| compound | symmetry | experiment | theory | result |
|---|---|---|---|---|
| IrPdGe | Pnma | - | r2SCAN meta-GGA | density 13.72 g/cm³; energy above the convex hull of competing phases 61 meV/atom; cohesive energy 5.35 eV/atom; DOS at the Fermi level 0.55 per eV per atom |
| Cu₉Be₄AuSi₄B₂S₂₀ | P1 | - | r2SCAN meta-GGA | density 4.03 g/cm³; energy above the convex hull of competing phases 39 meV/atom; cohesive energy 4.23 eV/atom |
| Ti₂Fe₂Ir₂ZnSi | R3̄m | - | DFT (PBEsol) | density 11.26 g/cm³; energy above the convex hull of competing phases 55 meV/atom; DOS at the Fermi level 0.06 per eV per atom |
| ScZrCoNiAs₂ | R3m | - | r2SCAN meta-GGA | density 6.88 g/cm³; energy above the convex hull of competing phases 37 meV/atom; cohesive energy 5.12 eV/atom |
| ZnGa2SiSb4 | I-42m | - | r2SCAN+rVV10 | density 5.38 g/cm³; energy above the convex hull of competing phases 21 meV/atom; cohesive energy 3.07 eV/atom |
| Fe₈Sn | R3̄ | - | r2SCAN meta-GGA | density 8.27 g/cm³; energy above the convex hull of competing phases 26 meV/atom; cohesive energy 4.48 eV/atom; DOS at the Fermi level 0.51 per eV per atom |
| OF₂ | Imm2 | - | r2SCAN+rVV10 | density 2.15 g/cm³; energy above the convex hull of competing phases 91 meV/atom; cohesive energy 1.52 eV/atom |
| ordered W₀.₁₂₅Mo₀.₈₇₅O₃ | R3 | - | r2SCAN+U | density 4.79 g/cm³; energy above the convex hull of competing phases 15 meV/atom |
| double perovskite Sr₂AlNbO₆ | - | - | r2SCAN meta-GGA | density 5.50 g/cm³; energy above the convex hull of competing phases -47 meV/atom; cohesive energy 6.36 eV/atom |
| KAgZnTe₂ | Pnma | - | r2SCAN+rVV10 | density 5.47 g/cm³; energy above the convex hull of competing phases 21 meV/atom; cohesive energy 2.80 eV/atom |
| LiCaMgAsTe | P3m1 | - | r2SCAN meta-GGA | density 3.68 g/cm³; energy above the convex hull of competing phases 30 meV/atom; cohesive energy 3.38 eV/atom |
| MgBe₂Si₂ | P3̄m1 | - | r2SCAN+rVV10 | density 2.16 g/cm³; energy above the convex hull of competing phases 278 meV/atom; cohesive energy 3.63 eV/atom; DOS at the Fermi level 0.19 per eV per atom |
| MoO₃ | C2 | MoO3 (Pnma): density 4.7 g/cm³ (298 K) | r2SCAN+U | density 4.35 g/cm³; energy above the convex hull of competing phases 16 meV/atom |
| K₇Ba₅Cu₇O₁₂ | Cm | - | r2SCAN+U | density 4.36 g/cm³; energy above the convex hull of competing phases 10 meV/atom |
| RuMo₂Se₄ | P1̄ | - | r2SCAN+rVV10 | density 6.81 g/cm³; energy above the convex hull of competing phases -14 meV/atom; cohesive energy 4.87 eV/atom |
| CaRhIn₄ | Pmma | - | r2SCAN meta-GGA | density 7.24 g/cm³; energy above the convex hull of competing phases -7 meV/atom; cohesive energy 3.37 eV/atom; DOS at the Fermi level 0.21 per eV per atom |
| Fe₆GaTe₆ | Fmmm | - | r2SCAN meta-GGA | density 5.37 g/cm³; energy above the convex hull of competing phases 105 meV/atom; cohesive energy 3.49 eV/atom; DOS at the Fermi level 0.08 per eV per atom |
| CsBa₂Bi₄O₁₂ | P4/mmm | - | r2SCAN+rVV10 | density 7.79 g/cm³; cohesive energy 4.20 eV/atom; DOS at the Fermi level 0.052 per eV per atom |
| Rb2TlGaSn4 | Cc | - | r2SCAN meta-GGA | density 5.87 g/cm³; energy above the convex hull of competing phases 45 meV/atom; cohesive energy 2.62 eV/atom |
| Cu₁₀Mn₂S₇ | Cc | - | r2SCAN meta-GGA | density 5.32 g/cm³; energy above the convex hull of competing phases 27 meV/atom; cohesive energy 3.86 eV/atom |
| orthorhombic GdScO₃ | - | density 6.638 g/cm³ (perovskite, from unit-cell volume) | r2SCAN meta-GGA | density 6.65 g/cm³; energy above the convex hull of competing phases -6 meV/atom; cohesive energy 7.10 eV/atom |
| Sc2HfC2O | P-3m1 | - | r2SCAN meta-GGA | density 7.03 g/cm³; energy above the convex hull of competing phases 20 meV/atom; cohesive energy 7.20 eV/atom; DOS at the Fermi level 0.10 per eV per atom |
| ordered Ta₀.₅Nb₀.₅Ni₃ | P4/mmm | - | revTPSS | density 10.93 g/cm³; DOS at the Fermi level 0.39 per eV per atom |
| CdZnGa₃As₃S₂ | Cmc2₁ | - | r2SCAN meta-GGA | density 4.97 g/cm³; energy above the convex hull of competing phases 23 meV/atom; cohesive energy 3.16 eV/atom |